Simulation summary

ScRhPt2 (P4/mmm)
functional: optB88-vdW
lowest optical phonon at the zone centre (negative if imaginary): 112.7 cm⁻¹

Tl2CaGeS4 (I-42m)
functional: DFT (LDA)
lowest optical phonon at the zone centre (negative if imaginary): 31.59 cm⁻¹

Li2TlCl3 (Immm)
functional: PET-MAD-S 1.6 (machine-learned potential)
lowest optical phonon at the zone centre (negative if imaginary): 39.34 cm⁻¹

CoPd7 (Fm-3m)
functional: DFT-PBEsol
lowest optical phonon at the zone centre (negative if imaginary): 78.81 cm⁻¹

RbMgSb (P4/nmm)
functional: DFT-PBEsol
lowest optical phonon at the zone centre (negative if imaginary): 62.47 cm⁻¹

TaAlSeCl4 (C2), lattice parameters set to TaGaSeCl4 values
functional: DFT-r2SCAN
lowest optical phonon at the zone centre (negative if imaginary): -73.43 cm⁻¹

BaNaN (I4mm)
functional: DFT-PBEsol
lowest optical phonon at the zone centre (negative if imaginary): -154.1 cm⁻¹

Ta2RhSi2 (P4/mbm)
functional: DFT-PBEsol
lowest optical phonon at the zone centre (negative if imaginary): 92.65 cm⁻¹
resistivity from phonons at 300 K (in the basal plane): 84.91 μΩ cm
resistivity from phonons at 300 K (along c): 80.93 μΩ cm
electron-phonon coupling constant λ: 0.561
electrons' mean free path at 300 K: 2.586 nm

CdZrNi2 (P4/mmm)
functional: SevenNet-l3i5 (machine-learned potential)
lowest optical phonon at the zone centre (negative if imaginary): 90.92 cm⁻¹

Sb4Se3 (Pnma), pressure: 1.5 GPa
functional: rVV10
lowest optical phonon at the zone centre (negative if imaginary): 20.64 cm⁻¹

GaPSSe3 (P1), lattice parameters set to GaAsSSe3 values
functional: DFT-PBEsol
lowest optical phonon at the zone centre (negative if imaginary): 50.07 cm⁻¹

LaIrSi3 (I4mm)
functional: DFT-HSE06
lowest optical phonon at the zone centre (negative if imaginary): 120.7 cm⁻¹

MgAgIn (F-43m)
functional: optPBE-vdW
lowest optical phonon at the zone centre (negative if imaginary): 123.0 cm⁻¹

Y4SbP2Se (P2/m)
functional: MACE-MPA-0 (machine-learned potential)
lowest optical phonon at the zone centre (negative if imaginary): 82.04 cm⁻¹

Ga2Al2P3Sb (R3m), under +6.75% shear between [0001] and [1-100]
functional: DFT-HSE06
lowest optical phonon at the zone centre (negative if imaginary): 50.49 cm⁻¹

Hf2TiSe6 (R-3)
functional: HSE06+D3(BJ)
lowest optical phonon at the zone centre (negative if imaginary): 60.21 cm⁻¹